Calculated properties

| crystal | space group | system | method | result |
|---|---|---|---|---|
| Rb₂NaRuF₆(110) surface | Fm-3m | 9.0 Å film | GGA-PBEsol | density of electronic states g(E) within roughly 0.2 eV on either side of the Fermi level 0.634 states/eV per atom; DOS spin polarization near E_F -98.88 %; largest local magnetic moment (spin contribution) 0.736 μB |
| Mg6Sn5Bi | Immm | - | PET-OMat-S (machine-learned potential) | lowest ω_opt(Γ) (< 0 if imaginary) 31.62 cm-1 |